Computed values

With rev-vdW-DF2, we obtain for Ir in place of one Zr atom 1.1 Å below the Si-terminated ZrSi2(021) surface (axes c < a < b) (remark: this method missed its lab check on pure metals) an E_f(Ir_Zr) with respect to solid Ir and Zr of 1.23 eV and an energy of the impurity at this site relative to the same kind of site 4.6 Å deep (negative means more stable here) of -1.61 eV. With optB88-vdW on rev-vdW-DF2 geometries, we obtain for an ordered monolayer of the thiol C11H25NS (R-SH → RS* + ½ H2, R = 11-aminoundecyl) on clean Ta(110) (remark: not checked against measurements; a small difference, which magnifies errors) a reaction energy per additional molecule as coverage goes from 3.72 to 4.35 nm⁻² (negative if favourable) of -3.7 eV and a reaction energy per additional molecule as coverage goes from 4.35 to 5.21 nm⁻² (negative if favourable) of -3.4 eV. Calculations on a C atom (in C5H7CuO2; bonded to O and 2 C; one of 2 alike) of the adsorbed product of the step O-H* + Cu(acac)2 → O-Cu(acac)* + Hacac on OH-terminated α-cristobalite SiO2(101) bearing 4.9 single Si–OH groups per square nanometer (areal coverage of 0.61 per square nanometer) with r²SCAN+rVV10 (remark: the product may have lower forms) yield a r(C-O) of 1.28 Å, a minimum bond distance r_min(C–C) of 1.39 Å, a largest bond length d(C–C) of 1.50 Å and a vertical position with respect to the top non-H surface atom prior to adsorption of 1.9 Å. Calculations on the first transition state in the aqueous cleavage of the W-N bond of WO2(OH)-NHWO2OH (a cluster model of the oxidised surface of a nitride of W) by HO2⁻ (keeping its O-O bond) (3 further explicit waters, etchant at 1 mol/L, a path on which the metal first binds the new group; at this point: W-O forms) with ωB97M-V/SMD//B3LYP-D4 yield a bond order (Wiberg) of the W–N linkage to the departing fragment of 0.68, a charge of the central W in Knizia's intrinsic atomic orbital scheme of 2.02 e, a partial charge on the leaving nitrogen from intrinsic atomic orbital analysis of -0.97 e and a forming-bond W–O Wiberg index of 0.06. With LDA, we obtain for a bilayer of GaSe-type Ga2SSe (Se-Ga-Ga-S from the bottom) on PtSe2 midway between AbC AbbA and AbC BccB stacking (site order bottom to top, uppercase = anion, coherently strained layers) (remark: not checked against measurements) an energy relative to AbC AbbA stacking of 18.46 meV per unit cell, a van der Waals gap (distance between facing atomic planes) of 3.123 Å and an electrostatic potential of the top vacuum region relative to the bottom one of -49.0 mV. Calculations on Sc-doped tetragonal (P42/nmc) ZrO2 with Sc on 12.5% of cation sites and compensating vacancies on 3.12% of O sites (in-plane lattice fixed to the polar phase's (001) plane at -2% biaxial strain, most stable orientation of this phase, one Zr28Sc4O62 special quasirandom structure) with r²SCAN+rVV10 (remark: not checked against measurements) yield a min(a_pc, b_pc, c_pc) of 4.963 Å, a b_pc (a_pc ≤ b_pc ≤ c_pc) of 5.127 Å and a longest edge of the pseudocubic cell of 5.170 Å. With r²SCAN+rVV10, we obtain for one Ga atom on a free-standing octahedral (1T) HfSe2 monolayer missing one Se atom from the upper face and a nearest Se atom from the lower face (remark: this method missed its lab check; the empty opening is metastable) a binding energy at the most stable site, relative to the free atom (positive = bound) of 2.65 eV, a formation energy at the most stable site, referenced to bulk Ga of 0.38 eV and a lowest-energy-site energy with respect to an adatom on the pristine monolayer of -0.48 eV. Calculations on AlCpCl2 adsorbed on Al/Cu-terminated θ-CuAl2(101) with r²SCAN+rVV10//rev-vdW-DF2 (remark: the same calculation in rev-vdW-DF2 missed its lab check) yield an E_ad (negative = bound) of -1.80 eV and a formation energy w.r.t. Al(s) + CH4(g) + HCl(g) + H2(g) of 2.42 eV. Calculations on the band of the Al-C stretch of CH3 bonded to Al (mixed with the motion of the slab's own bonds; one mode per cell) at the reacting site after the step AlMe2* → AlMe* + Me* (earlier: AlMe3 monomer dissociates at its bond to Me) on bare amorphous-InGaZnO4 surface (cell area 1.2 nm²) with r²SCAN+rVV10 (remark: such values missed their lab check in r2SCAN+rVV10; one small patch, and a learned potential made the glass; the product may have lower forms) yield a harmonic frequency of 656 cm^-1. Calculations on a Ga–Ga defect pair (Ga_As–Ga_As) in zinc-blende gallium arsenide [No. 216] (charge -1, spin 1/2, about C1 symmetry, nucleus: Ga with 3 As at 2.45 to 2.53 Å and 1 Ga at 2.54 Å, 2.54 Å from the atom with the most spin) with HSE06 (remark: sensitive to the k-mesh; rough, as it's sensitive to the k-mesh; the isotropic part lacks core polarization) yield a ⁶⁹Ga A-tensor eigenvalue of least magnitude of 93.1 MHz, a ⁶⁹Ga A-tensor eigenvalue of intermediate magnitude of 96.3 MHz and a ⁶⁹Ga A-tensor eigenvalue of largest magnitude of 133 MHz. With ωB97X-D3(BJ), we obtain for the TS of the protolysis SiBr(NH2)3(g) + NH3(g) → Si(NH2)4(g) + HBr(g) (step 1 of 2 on the singlet surface) a Si–Br distance (bond broken in the reaction) of 2.46 Å, a Mayer bond order (MBO) of the Si–Br bond cleaved during the reaction of 0.81, a H–N distance (bond broken in the reaction) of 1.02 Å, a Mayer bond order (MBO) of the H–N bond cleaved during the reaction of 0.96, a d(Si–N) for the bond formed by the reaction of 2.06 Å and a MBO of the Si–N bond that forms in the reaction of 0.57. Calculations on an Al atom (in C2H5Al; bonded to C, and to 3 Pd of the surface) of reacted AlEt3 (split into C2H5Al (on Pd) and 2 × C2H5 (on Pd)) on clean Pd(111) (areal coverage of 0.95 per square nanometer) with RPBE ΔSCF on r²SCAN+rVV10 geometries (remark: its lab check passed, but had no case like this; its calibration, in a metal, may not carry over; other products may be lower) yield a binding energy of the Al 2p3/2 photoemission line (zero at the Fermi level, calibrated using one measured line) of 72.31 eV. Calculations on polar orthorhombic (Pca21) HfO2 with Be on 3.12% of the cation sites and compensating vacancies on 1.56% of the O sites ((001) film at 0% biaxial strain, one quasi-random Hf31BeO63 cell, uniform polarization reversal through the tetragonal structure) with PBEsol (remark: the same calculation in r2SCAN+rVV10 missed its lab check; the tetragonal structure is distorted; real films switch at far lower fields) yield an intrinsic E_c from the steepest slope of the path (forward) of 11.4 MV/cm and a backward intrinsic coercive field (maximum-slope estimate from the switching path) of 13.0 MV/cm. Calculations on an O atom (of a hydroxyl; neighbours Ga at 1.88 Å (which has 4 O), Ga at 1.96 Å (5 O); H at 0.982 Å; 0.98 Å from the defect) at interstitial H (charge +1; as a hydroxyl; nearest metals Ga at 2.5 Å, Ga at 2.5 Å, Ga at 2.7 Å, Ga at 2.9 Å and Ga at 3.1 Å) in amorphous Ga2O3 (1 eV broadening, energy scale calibrated to ZnO's measured peak) with r²SCAN with a full core hole (remark: not checked against measurements; a learned potential made the glass) yield an O K-edge absorption cross section at the 1st of 4 peaks of 1.03 Mb, an O K-edge XAS peak cross-section (peak 2 of 4) of 1.21 Mb, a maximum cross-section of the 3rd of 4 peaks in the O K-edge absorption spectrum of 0.56 Mb and a cross section at the 4th of 4 maxima in the O K-edge XANES of 0.55 Mb. Calculations on gaseous MoCl4(NCMe) (name: (acetonitrile)tetrachloromolybdenum) with G0W0@ωB97X-D3(BJ)//ωB97X-D3(BJ) (remark: not checked against measurements) yield a binding energy of occupied level 1, counted from the highest, with levels of like energy grouped of 8.5 eV, a binding energy of occupied level 2, counted from the highest, with levels of like energy grouped of 10.4 eV, a binding energy of occupied level 3, counted from the highest, with levels of like energy grouped of 10.8 eV, a binding energy of occupied level 4, counted from the highest, with levels of like energy grouped of 11.1 eV, a binding energy of occupied level 5, counted from the highest, with levels of like energy grouped of 11.4 eV and a binding energy of occupied level 6, counted from the highest, with levels of like energy grouped of 11.4 eV. Calculations on Mn in an interstitial position in ordered In0.25Al0.75P [No. 215] (chemically ordered alloy) with r²SCAN with HSE06 band edges (remark: a lower state may be missing; less sure for a partly filled d or f shell; the host's gap may be too narrow) yield a trap level E_t − E_v (2+/+) of 1.53 eV, a trap depth E_c − E_t (2+/+) of 0.87 eV, a trap level E_t − E_v (+/0) of 1.99 eV and a trap depth E_c − E_t (+/0) of 0.42 eV. With PBEsol on r²SCAN+rVV10 geometries, we obtain for the Au(111)/Al0.67Sc0.33N(0001)/Pt(111) capacitor, listed top to bottom, with wurtzite Al0.67Sc0.33N, short-circuited (8 cation planes thick, ordered alloy with zigzag chains of the rarer cation, fcc Pt and fcc Au strained to fit the film, abrupt single-domain model) (remark: not checked against measurements) a difference in average electron barrier height of the two interfaces (polarization up minus down) of -0.54 eV and an energy difference between polarization states (up minus down) of -0.21 J/m2. With r2SCAN, we obtain for Ar in an interstitial position in α-quartz germanium dioxide (at the energy minimum of the migration path) (remark: not checked against measurements) a defect relaxation volume for q = 0 of 39.0 Å3. Calculations on an ordered monolayer of the carboxylic acid C7HF5O2 (R-COOH → RCOO* + ½ H2, R = pentafluorophenyl) on clean Co(0001) (3.17 molecules per square nanometre, with 2 in the computational cell) with optB88-vdW on rev-vdW-DF2 geometries (remark: not checked against measurements; noisy by about 0.05 eV) yield a bare-surface work function Φ_0 of 5.24 eV. Calculations on the reaction SiH3Cl* → SiH3* + Cl* on Si-terminated tetragonal MoSi2(112) precovered with 16.9 F per nm² (1.24 nm² cell) with harmonic transition-state theory on r²SCAN+rVV10//rev-vdW-DF2 (remark: the same calculation in rev-vdW-DF2 missed its lab check on clean surfaces' barriers; the surface itself rearranges; the layer rearranges into a higher form than its reference, and a lower one may exist; the layer has a lower arrangement that the search missed; may include a further rebuilding of the surface) yield a log10 k_b (s⁻¹ per site, unit coverages) at 300 °C of -1.8. With HISS, we obtain for an O vacancy with added H near the interface of monoclinic HfO2(001) on amorphous SiO2 (0.7 Å into the monoclinic HfO2 from interface 1) (remark: one site in one model; not checked against measurements) a binding energy with respect to atomic H (positive = exothermic binding), q = +1 → +1 of 3.78 eV. Calculations on the reaction GeH3(g) + H* → GeH4(g) (abstraction by a radical) at a surface Si atom on H-covered Si(111) (1.15 nm² cell) with HSE06-D3(BJ)//r²SCAN+rVV10 with a CCSD(T) cluster correction (remark: r2SCAN+rVV10 missed its lab check on barriers; a barrierless path may exist) yield an E_a (relative to the adsorbed state) of 0.20 eV, an energy of the transition state above the separated reactants of -0.07 eV, a reverse activation barrier measured from the adsorbed final state of 0.40 eV and an overall energy barrier including desorption (largest rise from any state to a later one) of 0.20 eV. Calculations on C2H2 adsorbed on the Ir(100) surface with rev-vdW-DF2 yield a shortest adsorbate-to-substrate C–Ir bond distance of 2.11 Å, an internal C-H bond length of the adsorbate of 1.10 Å and a r(C–C) within the adsorbate of 1.44 Å. With LAK on r²SCAN geometries, we obtain for an O atom (bonded to 3 In and 1 Zn; 3.18 Å from the defect) at an O vacancy with one H 4.2 Å away (charge -1; as H on metal; the missing O was bonded to 2 In and 2 Zn; the metals nearest to the vacant site are In at 1.6 Å, Zn at 2.0 Å, Zn at 2.5 Å, In at 3.1 Å and Zn at 3.3 Å) in amorphous indium zinc oxide with an atomic In:Zn ratio of 1:2 (remark: such values missed their lab check; a learned potential made the glass; it may ionize in a larger cell; metals trap two of the electrons, and in HSE06 such forms are almost never as stable as charge +1) a ¹⁷O quadrupolar coupling constant C_Q of 1.66 MHz.